DFT results

- hydroxylated monoclinic HfO2(-111), with 2.3 terminal OH and 2.3 bridging OH per nm², band of the bend of OH bonded to two Hf (mixed with the Hf-O stretch of OH bonded to two Hf; the 4th highest in wavenumber of 5 such; one mode per cell) at the reacting site after the step O-H* + HfCl4 → O-HfCl3* + HCl, 1.3 nm² cell: r²SCAN+rVV10 (remark: such values missed their lab check in r2SCAN+rVV10; the product may have lower forms; less sure, as it couples to atoms that were held) harmonic frequency 606 cm^-1
- Hf$_{0.5}$Zr$_{0.5}$O$_{2}$ with tungsten on 6.25% of its cation sites and charge-compensating vacancies on 3.12% of its cation sites, in the polar orthorhombic Pca2_1 phase, cell relaxed to zero stress, single Zr$_{15}$Hf$_{14}$W$_{2}$O$_{64}$ SQS, all units switched together via the tetragonal structure: DFT-LDA (remark: not checked against measurements; the tetragonal structure is distorted) polarization reversal barrier 43.5 meV per formula unit, ΔE(reversed − initial), same dopant site occupancy 2.1 meV per formula unit, spontaneous polarisation along c, taken as half the switched charge 57.6 μC cm⁻²
- reaction [Au(H$_{2}$O)$_{2}$]⁺ + C$_{2}$H$_{4}$NO$_{2}$⁻ ⇌ [Au(C$_{2}$H$_{4}$NO$_{2}$)(H$_{2}$O)] + H$_{2}$O in water, ligand, in any protonation state: glycinate: ωB97M-V/C-PCM//B3LYP-D4 with no outer waters (remark: the same calculation in ωB97M-V/SMD missed its lab check) log₁₀ K$_{bind}$ (25 °C) 18.0
- amorphous InGaZnO_x (In/Ga/Zn molar ratio 3/1/1), Ga atom (with a share of the trapped electrons; neighbours O at 1.87, 1.94 and 2.11 Å; nearest metal Zn at 2.33 Å; 1.09 Å from the defect) at an O vacancy holding one H (charge -1; as H on metal; the missing O was bonded to 2 In and 1 Zn; nearest metals Ga at 1.1 Å, Zn at 1.8 Å, Zn at 2.0 Å, In at 3.3 Å and Zn at 3.4 Å): r2SCAN meta-GGA (remark: not checked against measurements; a learned potential made the glass; it may ionize in a larger cell; metals trap two of the electrons, and in HSE06 such forms are almost never as stable as charge +1; without the cell's charged background, about 0.2 eV higher per unit of positive charge; with the core hole its sign may differ) initial-state Ga 1s core-level shift (CLS) from the mean Ga binding energy in the defect-free film 0.19 eV, ΔE$_{B}$(Ga 1s, initial state) with respect to the same site in the defect-free cell 0.23 eV
- clean (111) facet of Cu, (cyclopentadienyl)tris(dimethylamido)hafnium adsorbed on a full inhibitor layer of 1-hexyne (bound by BuCCH → C6H9* + ½ H2; 6.1 per nm²), less one molecule per cell,, in-plane cell area 1.48 nm²: rev-vdW-DF2//r²SCAN+rVV10 (remark: not checked against measurements) ΔE$_{ads}$ for the molecularly adsorbed state (negative = stable) -0.61 eV
- wurtzite ZnO [P63mc], Ag on Zn's site, charge 0, spin 1/2, about C3v symmetry, nucleus: Zn with 4 O at 1.94 to 1.98 Å, 3.3 Å from the atom with the most spin, mean of 6 alike: r²SCAN on HSE06 geometries (remark: the isotropic part lacks core polarization) a$_{iso}$(⁶⁷Zn) -2.21 MHz, axial component (A∥ − A$_{iso}$)/2 of the ⁶⁷Zn hyperfine tensor -0.23 MHz
- layered hexagonal (held flat) AlN with Y on 16.7% of the cation sites, clamped to the wurtzite phase's (0001) plane at 0% biaxial strain, one quasi-random Al40Y8N48 cell: r2SCAN meta-GGA (remark: not checked against measurements) a 3.228 Å, c-axis lattice constant 4.695 Å
- tmeda adsorbed on Ni-terminated δ-Ni2Si(100) (axes b < a < c), tmeda: tetramethylethylenediamine: RPBE//rev-vdW-DF2 (remark: the same calculation in rev-vdW-DF2 missed its lab check) surface binding energy of the adsorbate, E$_{b}$ (negative if bound) -0.77 eV, formation energy taking CH$_{4}$(g), NH$_{3}$(g) and H$_{2}$(g) as reference states 6.39 eV
- Pt(111) without adsorbates, one impact of a neutral 6.8 eV Xe atom, 30° off-normal incidence, aimed along a line 1.75 Å from one top-layer Pt atom and 1.50 Å from another, substrate temperature 0 K, depths relative to the highest substrate atom, negative above it: r²SCAN molecular dynamics (remark: one trajectory, not a mean) slab kinetic energy at 401.5 fs 1.78 eV
- tetragonal (P42/nmc) ZrO2 with Yb on 18.8% of the cation sites and compensating vacancies on 4.69% of the O sites, stress-free, one quasi-random Zr26Yb6O61 cell: r2SCAN meta-GGA (remark: the same calculation in r2SCAN+rVV10 missed its lab check; the polar phase is strongly distorted; the tetragonal cell has distorted in this method; nearer to cubic than to tetragonal) E − E_Pca2_1 -60.1 meV per formula unit
- amorphous InGaZnO_x (In/Ga/Zn molar ratio 4/2/3), O atom (of a hydroxyl; neighbours In at 2.23 Å (which has 5 O), In at 2.26 Å (6 O), In at 2.31 Å (5 O); H at 0.995 Å; 1.0 Å from the defect) at interstitial H (charge +1; as a hydroxyl; nearest metals In at 2.6 Å, In at 2.6 Å, In at 2.7 Å, Ga at 2.8 Å and In at 3.0 Å), 1 eV smearing, energy calibration from the experimental ZnO peak position: r²SCAN with a full core hole (remark: such values missed their lab check; a learned potential made the glass) rising-edge energy at 0.25 Mb in the O K-edge absorption spectrum 533.09 eV, O K-edge XAS centroid (528–548 eV) 539.30 eV, O K-edge XAS peak position (1st of 3 peaks) 534.3 eV, position of the 2nd of 3 oxygen K-edge absorption peaks 537.5 eV, O K-edge XANES peak position (peak 3 of 3) 545.3 eV
- amorphous SiO$_{2}$ film surface with an areal OH density of 4.1/nm², reaction C5H9O2* + H* → tBuCOOH at a full inhibitor layer of pivalic acid (bound by tBuCOOH + OH* → C5H9O2* + H2O; 2.8 per nm²), in-plane cell area 1.45 nm²: HSE06-D3(BJ)//r²SCAN+rVV10 (remark: r2SCAN+rVV10 missed its lab check on layers' densities and losses; one patch of a glass that a learned potential made; the slab has a lower form) energy of reaction to the adsorbed products 1.16 eV, ΔE$_{rxn}$ (separated products) 1.99 eV, by-product desorption energy 0.82 eV
- V_O + 2 H near the a-HfO$_{2}$/a-InGaZnO$_{4}$ interface, in the amorphous InGaZnO$_{4}$, 2.4 Å away from interface 1: HSE06 hybrid DFT (remark: one site in one model; the passivant doesn't stay bonded at the defect) total spin moment in charge state +4 0.00 μ_B
- Si2CN4 [Aea2], H on N's site, on the 8b site with 1 C neighbours at a mean 1.21 Å: DD-RSH-CAM (remark: a further charge may be stable; the carriers may be the host's own; a charge may not be stable) lowest stable defect charge state -2 e
- gaseous SiCl(CH3)3, 10 Pa partial pressure, N$_{2}$ buffer gas at 100 Pa: unimolecular rate theory on r²SCAN-D4//PBE0-D3(BJ) (remark: the same calculation in ωB97M-V missed its lab check on main-group rates; faster routes may be missing) log₁₀ of the overall single-step unimolecular decomposition rate (s⁻¹) at 100 °C -28.0, log₁₀ of the overall single-step unimolecular decomposition rate (s⁻¹) at 200 °C -18.4, log₁₀ of the overall single-step unimolecular decomposition rate (s⁻¹) at 300 °C -12.8, log₁₀ of the overall single-step unimolecular decomposition rate (s⁻¹) at 400 °C -8.5, T at which k$_{uni}$,tot = 0.01 s⁻¹ (one-step decomposition) 620 °C
- amorphous InGaZnO_x (In/Ga/Zn molar ratio 3/1/2), O atom (bonded to 2 In and 2 Zn; 2.52 Å from the defect) at an O vacancy (charge +2; the missing O was bonded to 3 In and 1 Zn; nearest metals In at 2.4 Å, In at 2.5 Å, In at 2.6 Å, Zn at 2.8 Å and In at 3.5 Å): HSE06 on r²SCAN geometries (remark: such values missed their lab check; a learned potential made the glass) ¹⁷O C_Q -2.57 MHz
- InGaZnO$_{4}$ in the amorphous state, O atom (bonded to 1 Ga and 2 Zn; 3.84 Å from the defect) at an O vacancy holding two H (charge +2; as one H on metal and a hydroxyl; the missing O was bonded to 2 In and 1 Zn; nearest metals In at 2.0 Å, In at 2.3 Å, Zn at 2.7 Å, Ga at 3.4 Å and Ga at 3.6 Å): HSE06 on r²SCAN geometries (remark: such values missed their lab check; a learned potential made the glass; the structure isn't a minimum in HSE06) ¹⁷O C_Q 4.76 MHz
- the gas-phase reaction SiH2(NHtBu)2 → SiH(NHtBu) + tBuNH2: transition-state theory on CCSD(T)//PBE0-D3(BJ) (remark: not checked against measurements) log10 k$_{uni}$ (s⁻¹) in the high-pressure limit at 200 °C -19.1, log10 k$_{uni}$ (s⁻¹) in the high-pressure limit at 300 °C -13.4, log10 k$_{uni}$ (s⁻¹) in the high-pressure limit at 400 °C -9.4
- an isolated pair of neutral Cs and Ta atoms, lowest electronic state found, spin-unrestricted: scalar-relativistic CCSD(T) (remark: unlike r2SCAN's) number of excess majority-spin electrons at a distance of 1.3 Å 0.00, number of excess majority-spin electrons at a distance of 2.4 Å 4
- Al$_{3}$Li [Pm$\bar{3}$m], Al vacancy (VAl): DFT (PBEsol) (remark: the same calculation in r2SCAN missed its lab check on diffusion in compounds; its lowest form is Li vacancy plus Li on Al's site) effective defect formation energy in the stoichiometric compound at 300 °C 0.92 eV
- amorphous InGaZnO_x (In/Ga/Zn molar ratio 1/1/2), Zn atom (bonded to 3 O at 1.85 to 1.99 Å), pristine structure from quench run 2: LAK on r²SCAN geometries (remark: such values missed their lab check; a learned potential made the glass) ⁶⁷Zn quadrupole coupling C_Q (eQV_zz/h) 53.7 MHz
- Ge [Fd-3m], Zn on Ge's site at the 30° Shockley partial, Burgers vector 1/6⟨112⟩, line along ⟨110⟩, glide plane (111), core structure: glide set, with its core atoms paired along the line, one defect per 16.1 Å of line: r2SCAN meta-GGA (remark: this method missed its lab check in Si) binding energy to the dislocation in charge state -2 (positive = attractive) 0.35 eV
- beta-silicon nitride [P6$_{3}$/m], Cr diffusing interstitially, path: the lowest for long-range travel along one line, charge +2: r2SCAN meta-GGA (remark: the supercell may bias an open shell's anisotropy; not checked against measurements) minimum eigenvalue of ΔP$_{ij}$ = P$_{ij}$(saddle) − ⟨P$_{ij}$(ground state)⟩, averaged over orientations, P being the elastic dipole tensor (positive for expansion) -1.6 eV, middle eigenvalue of ΔP = P$_{saddle}$ − ⟨P$_{ground}$ state⟩, with ⟨ ⟩ the average over orientations (positive for lattice expansion) -0.8 eV, max. principal value of the migration dipole tensor, transition state minus orientational average of the ground state (> 0 for expansion) 4.6 eV
- clean Si(001)-2×1, strained by +1.5% in its plane, reaction Ga (second layer) + Si (top layer) → Ga (top layer) + Si (second layer) (direct exchange between the top two layers; the two bonded atoms swap places directly, with no adatom or vacancy to help), 2.44 nm² cell: HSE06-D3(BJ)//r²SCAN+rVV10 (remark: not checked against measurements; a bare dimer is flat rather than buckled in some state; its electronic state is in doubt; on this stretched face a flat dimer may be lower) energy barrier 1.64 eV, reverse barrier height E$_{b}$,rev 2.07 eV
- an O vacancy near the interface of HfO2/SiO2 on Si(001), 2.1 Å into the amorphous SiO2 from interface 2, the first interface of SiO2 with HfO2, at a site bonded to 2 Si: r2SCAN meta-GGA (remark: one site in one model; includes a wider rearrangement of the stack; not converged with the cell's size; the same calculation in HSE06 missed its lab check) effective correlation energy U_eff at charge state +1 -0.87 eV
- 4H-silicon carbide, Mg substitutional on Si (MgSi), 4H polytype, charge -1, spin 1/2, on the quasi-cubic site of Si, about Cs symmetry, nucleus: C with 3 Si at 1.82 to 1.83 Å and 1 Mg at 2.08 Å, 3.45 Å from the atom with the most spin, mean of 2 alike: r²SCAN on HSE06 geometries ∫(ρ↑ − ρ↓) dV over the atom's Voronoi cell 0.071 electrons
- Rh(CH$_{2}$CHCH) adsorbed on RhAl(110) exposing both Al and Rh atoms: rev-vdW-DF2 minimum adsorbate–surface Rh–Al distance 2.37 Å, minimum Rh-Rh bond length between adsorbate and surface 2.74 Å, minimum adsorbate–surface C–Rh distance 2.11 Å, Rh-C bond length of the adsorbed species 2.00 Å, longest C–H bond in the adsorbed species 1.11 Å, max. C-C bond length (adsorbate) 1.46 Å
- Sc4Rh7Ge6 [Im-3m], r2SCAN structure: LAK + Boltzmann transport with a constant mean free path (remark: not checked against measurements) [ρ(B) − ρ(0)]/ρ(0) (orbital, B ⊥ J, mean of three axes, Bλ = 100 T nm) 2.5 %, [ρ(B) − ρ(0)]/ρ(0) (orbital, B ⊥ J, mean of three axes, Bλ = 1000 T nm) 53 %, orbital magnetoresistance with field parallel to current (average of three axes, B times mean free path = 100 T nm) 1.3 %, orbital magnetoresistance with field parallel to current (average of three axes, B times mean free path = 1000 T nm) 19 %
- bond scission in a free AuCl(NH$_{3}$) molecule to form AuCl and NH$_{3}$: CCSD(T)//ωB97X-D3(BJ) (remark: not checked against measurements) 0 K bond dissociation energy 2.00 eV
- monoclinic zirconium dioxide [P2$_{1}$/c], Er substitutional on Zr (ErZr), each chemical potential set to the energy per atom of the pure element: rev-vdW-DF2 with HSE06 band edges (remark: the guest's 4f shell is frozen; not checked against measurements) formation energy (E$_{F}$ = E$_{g}$/2) 0.84 eV, favoured charge state with the Fermi energy at the middle of the band gap -1 e
- Ca in place of Al at the 180° domain wall on (10-10) in wurtzite AlN, the zigzag inversion boundary IDB*, charge -1, one defect per 93 Å² of wall: LDA on r²SCAN+rVV10 geometries (remark: not checked against measurements; uncorrected for its images' field, which can attract the wall) E$_{bind}$ (defect–wall, positive when attractive) 0.154 eV, energy difference between the two domains (absolute value) 0.000 eV
- 3-cation-layer rutile (P42/mnm) SnO$_{2}$(100) slab in vacuum, clean slab: r²SCAN+rVV10 (remark: this method missed its lab check) percent change in the distance between cation planes 1 and 2 with respect to the bulk (counting inward from each surface and averaging the two) 1.0 %